Q: What does r2SCAN+rVV10 give for polar orthorhombic (Pca21) ZrO2 with N on 3.12% of the anion sites and compensating vacancies on 1.56% of the O sites (lattice-matched to the (111) plane of the polar phase at 0% biaxial strain, in its own lowest-energy orientation, Zr32O61N2 supercell) (remark: not checked against measurements)?
A: The energy difference from the polar Pca2_1 film, E − E_film(Pca2_1) is 0.0 meV per formula unit.

Q: What does HSE06 on r2SCAN+rVV10 geometries give for Nd-doped Pbcn HfO2 (6.25 cat.% Nd) with compensating O vacancies on 1.56% of O sites (εxx = εyy = +2% referred to the polar phase's (111) plane, this phase's own lowest-energy orientation, one SQS realization, Hf30Nd2O63) (remark: not checked against measurements)?
A: The energy difference from the polar Pca2_1 film, E − E_film(Pca2_1) is 15.4 meV per formula unit.